## MnAuSb2 (space group Pm)
r²SCAN results
Au quadrupolar coupling magnitude: 39.3 MHz
highest Au NQR frequency: 19.8 MHz

## RbCe2Se6 (space group Immm)
r²SCAN+rVV10 results
DOS at the Fermi level: 0.70 per eV per atom
bare electronic specific heat coefficient γ: 14.94 mJ/(mol K²)

## CrFePd4 (space group P4/mmm)
r²SCAN + spin-orbit coupling results
magnetic anisotropy constant K: -0.26 MJ/m³
magnetic anisotropy energy (MAE): -0.070 meV per magnetic atom

## Cs2IrH4F10 (space group P21/c), 193Ir Mössbauer spectrum
r²SCAN results
iridium quadrupole splitting Δ: -6.33 mm/s
EFG V_zz (Ir): -40.5 ×10²¹ V/m²
η_Q(Ir): 0.27

## CdPtGeO5 (space group C2/c), O interstitial (O_i), in equilibrium with the phases into which the crystal would decompose
r²SCAN with HSE06 band edges results
remark: further charges may be stable
defect formation energy with E_F halfway between the VBM and CBM: 1.02 eV

## Sr3TaN3 (space group P63/m)
r²SCAN shifted to the HSE06 gap results
refractive index at 589 nm: 2.37

## P63/mmc AlTi4N3(0001) on Pa-3 PdSb2(111)
r²SCAN+rVV10 results
separation work: 3.24 J/m2
junction contact potential: 0.30 eV

## rhombohedral lanthanum aluminium oxide (space group R-3c), substitutional Ca impurity at the La site complexed with a substitutional N impurity at the O site (CaLa–NO)
PBE0 results
remark: the host may rearrange around Ca_La–N_O(+1)
(2+/+) defect level above the top of the valence band: 1.82 eV
(+/−) defect level above the top of the valence band: 2.11 eV

## Ba2AuSi3 (space group Fmmm)
r²SCAN results
EFG V_zz (Au): 47.3 ×10²¹ V/m²
η_Q(Au): 0.06
Au quadrupolar coupling magnitude: 625 MHz
highest Au NQR frequency: 313 MHz

## Zn2VN3 (space group Cmc21), substitutional Mo impurity at the vanadium site (Mo_V)
DD-RSH-CAM results
remark: further charges may be stable
(+/0) defect level below the bottom of the conduction band: 0.41 eV

## MnRu5 (space group P-62m)
r²SCAN + spin-orbit coupling results
magnetic anisotropy constant K: 0.092 MJ/m³
magnetic anisotropy energy (MAE): 0.046 meV per magnetic atom

## Si (space group Ia-3), holes
HSE06 + spin-orbit coupling results
thermoelectric power at 900 K and a carrier density of 1e+18 cm⁻³: 7 μV/K
thermoelectric power at 900 K and a carrier density of 1e+19 cm⁻³: 21 μV/K
thermoelectric power at 900 K and a carrier density of 1e+20 cm⁻³: 119 μV/K
thermoelectric power at 900 K and a carrier density of 1e+21 cm⁻³: 77 μV/K

## RhIrCu (space group P4/nmm), 193Ir Mössbauer spectrum
r²SCAN results
iridium quadrupole splitting Δ: -0.17 mm/s
EFG V_zz (Ir): -1.11 ×10²¹ V/m²
η_Q(Ir): 0.00

## Zn2OS (space group I-42d), substitutional F impurity at the S site (FS), in the growth that favours it most
r²SCAN with HSE06 band edges results
defect formation energy with E_F halfway between the VBM and CBM: -0.19 eV

## Pt2CoGa (space group I4/mmm)
r²SCAN + spin-orbit coupling results
magnetic anisotropy constant K: -2.65 MJ/m³
magnetic anisotropy energy (MAE): -0.92 meV per magnetic atom

## Sr2CaLaPt (space group P4/mmm)
r²SCAN results
EFG V_zz (La): -8.33 ×10²¹ V/m²
La quadrupolar coupling magnitude: 41.5 MHz
highest La NQR frequency: 8.89 MHz

## Au2ZrGe (space group P4/mmm)
r²SCAN results
EFG V_zz (Au): -9.94 ×10²¹ V/m²
η_Q(Au): 0.16
Au quadrupolar coupling magnitude: 131 MHz
highest Au NQR frequency: 66.0 MHz

## Ba5NiAu (space group C2/c)
r²SCAN results
EFG V_zz (Au): -31.0 ×10²¹ V/m²
η_Q(Au): 0.17
Au quadrupolar coupling magnitude: 410 MHz
highest Au NQR frequency: 206 MHz

## AgIrO3 (space group P-1)
r²SCAN results
electronic density of states N(E_F) with SO coupling: 0.30 per eV per atom

## CuZnGaSe3 (space group Cm), Ga vacancy (VGa)
HSE06 results
remark: further charges may be stable
(2−/3−) defect level above the top of the valence band: 1.01 eV
(2−/3−) defect level below the bottom of the conduction band: 0.19 eV

## HfTiPdAu (space group P4mm)
r²SCAN results
EFG V_zz (Au): -21.0 ×10²¹ V/m²
η_Q(Au): 0.00
Au quadrupolar coupling magnitude: 278 MHz
highest Au NQR frequency: 139 MHz

## Ba6AuP2I3 (space group C2/m)
r²SCAN+rVV10 results
Ba 5d PDOS at E_F (states/eV/Ba atom): 0.14
Au 5d PDOS at E_F (states/eV/Au atom): 0.006
P 3p PDOS at E_F (states/eV/P atom): 0.026
I 5p PDOS at E_F (states/eV/I atom): 0.006

## LuBi3O6 (space group R-3)
r²SCAN results
polaron mass for holes: 4.3 m₀

## GeSi2As3 (space group C2/m), substitutional O impurity at the As site (OAs), site 4i at 0.33 0 0.33
HSE06 results
(+/−) defect level above the top of the valence band: 0.30 eV
(+/−) defect level below the bottom of the conduction band: 0.95 eV

## TaIrAu (space group Imm2)
r²SCAN results
EFG V_zz (Ta): 2.61 ×10²¹ V/m²
η_Q(Ta): 0.66
EFG V_zz (Ir): -11.7 ×10²¹ V/m²
η_Q(Ir): 0.63

## NaAuTe (space group P63/mmc)
r²SCAN+rVV10 results
Au quadrupolar coupling magnitude: 436 MHz
highest Au NQR frequency: 218 MHz

## YRuIrSi2 (space group I-4m2)
r²SCAN results
EFG V_zz (Ir): 10.7 ×10²¹ V/m²
η_Q(Ir): 0.00
Ir quadrupolar coupling magnitude: 211 MHz
highest Ir NQR frequency: 105 MHz

## PbBi6Te10 (space group R-3m)
r²SCAN+rVV10 results
phonon free energy F_ph(50 K): 13 meV per atom
phonon free energy F_ph(100 K): 3 meV per atom
phonon free energy F_ph(200 K): -31 meV per atom
phonon free energy F_ph(298 K): -78 meV per atom
phonon free energy F_ph(600 K): -267 meV per atom
phonon free energy F_ph(1000 K): -577 meV per atom

## ScNiSi3 (space group Cmmm), holes
r²SCAN + spin-orbit coupling results
remark: The undoped crystal's own electrons and holes change the coefficient by 10 μV/K or more up to 10²¹ per cm³ at 300 K, up to 10²¹ at 600 K and up to 10²¹ at 900 K, and the second set's often at heavier doping and lower temperature too. Those values hang on the overlap, and on giving electrons and holes the same relaxation time
thermoelectric power at 300 K and a carrier density of 1e+18 cm⁻³: 2 μV/K
thermoelectric power at 300 K and a carrier density of 1e+19 cm⁻³: 2 μV/K
thermoelectric power at 300 K and a carrier density of 1e+20 cm⁻³: 1 μV/K
thermoelectric power at 300 K and a carrier density of 1e+21 cm⁻³: 0 μV/K

## SrVCoAs2 (space group I-4m2)
r²SCAN + spin-orbit coupling results
As orbital moment for magnetization along the c axis: 0.002 μB
m_L(As) with spins along the a direction: 0.002 μB

## chalcopyrite CuBSe2 (space group I-42d), B on Se's site
DD-RSH-CAM results
remark: further charges may be stable
(0/−) defect level above the top of the valence band: 0.71 eV
(0/−) defect level below the bottom of the conduction band: 1.94 eV
(−/3−) defect level above the top of the valence band: 1.95 eV
(−/3−) defect level below the bottom of the conduction band: 0.70 eV

## Sr6Pd2Pt (space group Pnnm)
r²SCAN results
EFG V_zz (Pt): 4.22 ×10²¹ V/m²
η_Q(Pt): 0.81